{"formula": "Ge2SbGaTe5", "sg": "P3m1", "case": "Zn substituting for Sb, 1 in 4", "xc": "PET-MAD-S 1.6 (machine-learned potential)", "remark": "doubtful: it includes the strain energy of another functional's geometry", "substitutional energy [eV]": -0.28}
{"formula": "Al2AsP", "sg": "P-4m2", "case": "Se-for-P substitution, sublattice concentration 1/8", "xc": "TPSS", "remark": "doubtful: it includes the strain energy of another functional's geometry", "substitutional energy [eV]": 0.70}
{"formula": "WHfS2Te2", "sg": "P3m1", "case": "Sb substituting for Te (next to 3 W), 1 in 8", "xc": "LDA", "remark": "doubtful: it includes the strain energy of another functional's geometry", "substitutional energy [eV]": 0.93}
{"formula": "WMo3C4", "sg": "Imm2", "case": "Nb-for-W substitution, sublattice concentration 1/4", "xc": "PBEsol", "substitutional energy [eV]": 0.03}
{"formula": "MgHgIn4S8", "sg": "F-43m", "case": "Zn substituting for Hg, 1 in 4", "xc": "r²SCAN", "substitutional energy [eV]": -1.33}
{"formula": "Ge2Si3", "sg": "C2/m", "case": "P substituting for Ge (next to 4 Ge), 1 in 12", "xc": "PBE+rVV10L", "remark": "doubtful: it includes the strain energy of another functional's geometry", "substitutional energy [eV]": 0.38}
{"formula": "Te", "sg": "P3121", "case": "Sb on a lattice site, sublattice concentration 1/27", "xc": "MACE-MPA-0 (machine-learned potential)", "remark": "doubtful: this method may have relaxed the cell to another structure than the given one", "substitutional energy [eV]": -0.22}
{"formula": "Al2TaNbO8", "sg": "Cm", "case": "Cd-for-Al substitution (site 1 of 2), sublattice concentration 1/6", "xc": "PBE", "remark": "doubtful: it includes the strain energy of another functional's geometry", "substitutional energy [eV]": 7.48}
{"formula": "TaMoCuAl5", "sg": "P4/mmm", "case": "Sn substituting for Al (next to 6 Al, 2 Cu, 2 Mo and 2 Ta), 1 in 20", "xc": "PET-OMAD-S (machine-learned potential)", "substitutional energy [eV]": 0.58}
{"formula": "ZrWS4", "sg": "P-6m2", "case": "V substituting for Zr, 1 in 4", "xc": "PET-OMat-S (machine-learned potential)", "remark": "doubtful: it includes the strain energy of another functional's geometry", "substitutional energy [eV]": 1.21}
{"formula": "Ga2SeS", "sg": "P-6m2", "case": "Hg substituting for Ga (next to 1 Ga and 3 Se), 1 in 16", "xc": "r²SCAN+D3(BJ)", "remark": "doubtful: it includes the strain energy of another functional's geometry", "substitutional energy [eV]": 2.03}
{"formula": "In5AlP4As2", "sg": "P3m1", "case": "Te substituting for As (next to 4 In), 1 in 8", "xc": "PET-OMat-S (machine-learned potential)", "substitutional energy [eV]": 0.07}